Computed values

At the HSE06 level, O-site S in Bi2Sr5O2 [P4/mmm, no. 123] (1 in 8) (remark: doubtful: it includes the strain energy of another functional's geometry) shows an energy of substitution of 1.61 eV.
At the optB86b-vdW level, Bi4TeSe5 [Cm, no. 8] shows a mixing energy relative to Bi2Te3 and Bi2Se3 in the R3m structure of -0.510 meV atom⁻¹.
According to PBEsol, a neutral Se-site vacancy (3-fold site) in a sheet of Bi2SSe2 (35-atom cell) (remark: doubtful) has an E_vac − E_CBM of 5.10 eV.
According to vdW-DF-cx, BaO4(100) [C2/c, no. 15] (4.9 Å film) has an E_vac − E_VBM of 4.38 eV.
According to r2SCAN, Bi-site As in Bi4SnSc5 [I4/m, no. 87] (1 in 12) has an energy of substitution of -1.23 eV.
According to LDA, F-site S (4-fold site) in Tl5F3Br2 [C2/m, no. 12] (1 in 9) (remark: doubtful: it includes the strain energy of another functional's geometry) has an energy of substitution of 3.52 eV.
According to PET-OMAD-S (machine-learned potential), ScInN2 [Pmc21] has an isotropic shear modulus μ (Hill approximation) of 42.18 GPa, a VRH-averaged elastic modulus E of 114.7 GPa, a ν (Hill average) of 0.360, a longitudinal acoustic velocity (polycrystalline average) of 6.043 km/s, a vt (polycrystal) of 2.829 km/s and a Debye characteristic temperature from elastic data of 386.3 K.
At the SCAN+rVV10 level, AlVO3(110) [P21/m, no. 11] (10.4 Å film) (remark: not the ground state) shows an E_vac − E_VBM of 5.11 eV.
At the PBEsol level, Ga3P2As(010) [Cc, no. 9] (5.8 Å film) shows an E_vac − E_VBM of 5.29 eV.
At the rev-vdW-DF2 level, a 2D sheet of Ga2SeS [Imm2, no. 44] (2 layers) shows an E_vac − E_CBM of 4.21 eV.
At the HSE06 level, the (110) surface of RbCuC2 [P4/mmm] (12.6 Å film) shows a specific surface energy of 0.14 J m⁻².
According to r2SCAN, Ag3CuV6 [Amm2, no. 38] has an E_f of 0.16 eV per atom.
According to SevenNet-l3i5 (machine-learned potential), AlNi2Ti2 [P4/mbm, no. 127] has an elastic stiffness c44 of 50.70 GPa, a ν (Hill average) of 0.396, a longitudinal acoustic velocity (polycrystalline average) of 5.815 km/s, a vt (polycrystal) of 2.411 km/s and a Debye characteristic temperature from elastic data of 337.8 K.
At the BEEF-vdW level, NbTaGd2O8 [P2, no. 3] shows a maximum atom-resolved spin moment of 6.760 μ_B.
According to LDA, AlSiP3(001) [Pnma, no. 62] (9.1 Å film) (remark: doubtful: it includes the strain energy of another functional's geometry) has a specific surface energy of 0.89 J m⁻².
According to r2SCAN, Nb4N5 [I4/m, no. 87] has a N(E) within ~0.4 eV of EF of 0.221 states/eV per atom.